DFT results

formula; space group; method; result
Mg2Si3Te6S2; Fmm2; r²SCAN+rVV10; calculated band gap 1.28 eV
Pt2Se; P2_1/m; r²SCAN+rVV10; volume 19.1 Å³ per atom
ZnGa2As2; P6_3/mmc; r²SCAN+rVV10; energy of formation -0.04 eV per atom
Y3S5; P21/c; r²SCAN+rVV10; "density 4.13 g/cm³; energy above competing phases 55 meV/atom; cohesive energy 5.78 eV/atom"
LiSc2O2N; P-3m1; AFQMC on cohesion (with the RPA's size correction); "cohesive energy by AFQMC 6.14 eV per atom; share of the cohesive energy that comes from correlation 34 %"
Li7O2; R-3m; r2SCAN; volume 11.8 Å³ per atom
SrHg2As2; P-3m1; r²SCAN+rVV10; energy of formation -0.53 eV per atom
Ta3Ni2Ga; P4/mmm; r2SCAN; "density 13.70 g/cm³; energy above competing phases 167 meV/atom; cohesive energy 6.17 eV/atom; states at Fermi level 0.87 per eV per atom"